DFT results

Crystal & Symmetry & Case & Method & Remark & Result & measured \\
\hline
ordered CdSe₀.₇₅Te₀.₂₅ & Cm, monoclinic & - & r²SCAN & - & minimum first-shell distance around Cd 2.646 Å; longest center-to-vertex distance in the Cd coordination polyhedron 2.826 Å & - \\
Mn₂FeCo & Pmmm, orthorhombic & under biaxial strain of +0.5% in the (001) plane & DFT-LDA & - & mean Fermi velocity ⟨vF⟩ 2.187 10⁵ m/s; near-EF spin polarization 28.10 %; max. atomic spin moment ms 2.176 Bohr magnetons; ΔE vs. the undeformed cell 0.683 meV per atom; direction-averaged in-plane stress σip (positive for tension) 2.256 GPa & - \\
IrNiSi & F-43m & - & DFT-LDA & - & density of states within about 0.2 eV of the Fermi energy 0.775 states/eV per atom; mean Fermi velocity ⟨vF⟩ 3.763 10⁵ m/s & - \\
SnS2 & - & sheet, +1.5% biaxial strain in its plane & PBEsol+D3(BJ) & - & ionization potential (IP) 6.77 eV & - \\
GaVTe₄ & P2/m, monoclinic & -1% [001] uniaxial strain & PBE+D3(BJ) & - & unit cell dimension a 6.335 Å; lattice constant b 3.376 Å; c-axis lattice parameter 7.199 Å; crystallographic density Dx 6.845 g/cm3; average nearest-neighbor distance 2.712 Å; minimum first-shell distance around V 2.675 Å & - \\
MnBi₂Se₄ & C2/m, monoclinic & -1.5% biaxial (001) strain at constant perpendicular cell length & r²SCAN & - & net magnetization 0.71 Bohr magnetons per atom & - \\
NiAs-type MoN & P6₃/mmc, hexagonal & +2% biaxial (0001) strain at constant perpendicular cell length & GGA-PBEsol & doubtful & ΔE vs. the undeformed cell 19.14 meV per atom & - \\
HfNiSi₄ & P2/c, monoclinic & - & PW91 & - & density of states within about 0.4 eV of the Fermi energy 0.314 states/eV per atom & - \\
IrO₂ & P4₂/mnm, tetragonal & -3% [110] uniaxial strain, lateral dimensions fixed & PET-OMat-S (machine-learned potential) & - & ΔE vs. the undeformed cell 15.59 meV per atom; uniaxial normal stress (compression negative) -15.91 GPa & - \\
CuScCl₄ & P2/m, monoclinic & - & r²SCAN & doubtful & conduction-band effective mass 1.78 mₑ & - \\
Y₃Sc₄N₇ & R3̄m, rhombohedral & R3̄m-type order, 29% pairs of dissimilar atoms & GGA-PBE & doubtful: it includes the strain energy of another functional's geometry & E − E(R3m ordering) -0.147 meV per atom & - \\
Zn₄GeSiO₈ & I4̄, tetragonal & - & GGA-PBE & doubtful & harmonic mean of the directional hole effective masses 3.000 mₑ & - \\
ordered CdSe₀.₄Te₀.₆ & I4̄m2, tetragonal & - & GGA-PBEsol & - & harmonic mean of the directional hole effective masses 0.143 mₑ & - \\
MnFePd₃Ni₃ & Amm2, orthorhombic & - & GGA-PBEsol & - & formation energy -0.09 eV/atom & - \\
ordered PbS₀.₆Te₀.₄ & I4/mmm, tetragonal & under biaxial strain of +0.75% in the (110) plane & DFT-LDA & - & ΔE vs. the undeformed cell 1.429 meV per atom; direction-averaged in-plane stress σip (positive for tension) 1.108 GPa & - \\
YAlN₂ & P4/mmm, tetragonal & in the ScAlN₂ lattice & GGA-PBEsol & - & lowest q = 0 optical phonon frequency ν_opt (minus sign if imaginary) -389.4 cm-1 & - \\
wurtzite ZnS & P63mc & +2.4% biaxial strain in the (0001) plane, other dimensions held & PBE+D3 & - & calculated lowest direct band-gap energy E_dir 2.050 eV & unstrained ZnS (2H, P63mc): band gap = 3.91 eV (2 K, gap at Gamma) \\
SnGeSi₄O₁₂ & C2, monoclinic & under biaxial strain of -1.6% in the (001) plane & RPBE & doubtful & harmonic mean of the directional hole effective masses 3.917 mₑ & - \\
Ba2SrTi3O9 & P4/mmm & -1.5% uniaxial strain along [100] & GGA-PBEsol & - & conduction-band effective mass 0.56 mₑ & - \\
AlInN2 & P-6m2 & - & PBEsol+D3(BJ) & - & V/N 16.4 Å³ per atom & - \\
YAl₃N₄ & Cmmm, orthorhombic & under biaxial strain of +3% in the (001) plane & GGA-PBE & - & calculated lowest direct band-gap energy E_dir 1.727 eV & - \\
ordered PtGe₀.₅Si₀.₅ & Pmn2₁, orthorhombic & +1.5% [010] uniaxial strain & PET-OMat-S (machine-learned potential) & - & V/N 16.1 Å³ per atom & - \\
ordered SrTe₀.₇₅Se₀.₂₅ & Pm3̄m, cubic & - & GGA-PBE & - & V/N 36.3 Å³ per atom & - \\
fluorite-type PtAl2 & Fm-3m & - & PET-OMat-S (machine-learned potential) & - & incompressibility 132 GPa & - \\